Calculated properties

formula & space group & case & theory & result \\
\hline
ordered In₀.₄Al₀.₆P (100) & C2, #5 & 13.3 Å thin film & HSE & calculated lowest direct band-gap energy E_dir 1.892 eV \\
Ru₅Co₃ (11-20) & P3m1, #156 & 4.0 Å thin film & GGA-PBEsol & vacuum work function 4.48 eV \\